First-principles data

Compound & Space group & System & Functional & Remark & Result \\
\hline
La1 O1 S2 Sc1 & P4/nmm, no. 129 & - & DFT-HSE06 & - & calculated min. direct gap 1.106 eV; median of the optical transition energies 6.563 eV \\
C4 Ge1 Si7 & P3m1, no. 156 & - & DFT-PBEsol & - & volume per atom 13.8 Å³ per atom \\
LiAlS2 & R3m & - & DFT-PBEsol & - & volume per atom 17.0 Å³ per atom \\
Mg2 N4 Si1 Sn1 & I$\bar{4}$, no. 82 & -4.5% biaxial strain in the (001) plane & MACE-MPA-0+D3(BJ) (machine-learned potential) & - & strain energy 25.77 meV atom⁻¹; mean in-plane normal stress in the tension-positive convention -7.858 GPa \\
barium copper silicide BaCu$_{3}$Si & P4/nmm, no. 129 & - & SevenNet-0 (machine-learned potential) & - & stiffness matrix element C44 20.67 GPa; isotropic Poisson ratio (VRH) 0.340; longitudinal wave velocity of the polycrystalline aggregate 3.607 km/s; S-wave velocity of the polycrystalline material 1.778 km/s; θ$_{D}$ from the mean sound velocity 221.3 K \\
Cu-Ru-Fe-Al compound CuRuFeAl & F$\bar{4}$3m, no. 216 & - & MACE-MPA-0 (machine-learned potential) & - & bulk modulus B 168 GPa \\
lutetium silver silicide LuAgSi & P$\bar{6}$2m, no. 189 & - & MACE-MPA-0 (machine-learned potential) & - & E$_{f}$ -0.57 eV/atom \\
scandium aluminum nitride ScAl$_{3}$N$_{4}$ & R3m, no. 160 & -0.75% biaxial strain in the (11-20) plane & DFT-r2SCAN & doubtful & CBM effective mass 1.22 m_e \\
Cd4ZnHgSe5Te & Cm & +3% uniaxial strain along [001] & DFT-HSE06 & - & unit-cell parameter a 15.95 Å; cell length b 4.302 Å; cell length c 10.67 Å; D$_{calc}$ 5.850 g/cc; mean nearest-neighbor separation 2.627 Å; minimum first-shell distance around Hg 2.670 Å \\
Ca1 Fe1 Ra1 S6 Sr1 & F$\bar{4}$3m, no. 216 & - & r2SCAN+rVV10 & - & electronic density of states near the Fermi level (within about 0.2 eV) 0.472 states/eV per atom; spin polarisation of the electronic states near the Fermi level -29.82 %; largest local spin magnetic moment μ$_{spin}$ 2.594 μ_B \\
Co-Ni compound Co$_{4}$Ni & Immm, no. 71 & +1% biaxial strain in the (100) plane & vdW-DF-cx & - & net spin moment 1.40 Bohr magnetons per atom \\
Nb-Mo compound Nb$_{4}$Mo & R$\bar{3}$m, no. 166 & - & PET-OMat-S (machine-learned potential) & - & lowest ω$_{opt}$(Γ) (< 0 if imaginary) 156.1 1/cm \\
bismuth indium sulfide Bi$_{3}$InS$_{6}$ & R3m, no. 160 & - & optB86b-vdW & doubtful: it includes the strain energy of another functional's geometry & E$_{f}$ -0.53 eV/atom \\
Ga1 Ge1 P1 Se1 & P3m1, no. 156 & - & r2SCAN+D3(BJ) & - & CBM effective mass 0.26 m_e \\
titanium tantalum cobalt silicide Ti$_{3}$TaCo$_{4}$Si$_{4}$ & Pmm2, no. 25 & on the lattice of Ti3TaCo4Al4 & DFT-PBEsol & - & mean nearest-neighbor separation 2.569 Å; ⟨d⟩ from the Si site to its 12 NNs 2.695 Å \\
barium strontium vanadium oxide Ba$_{2}$SrV$_{2}$O$_{8}$ & R$\bar{3}$m, no. 166 & - & DFT-PBEsol & - & CBM effective mass 1.86 m_e \\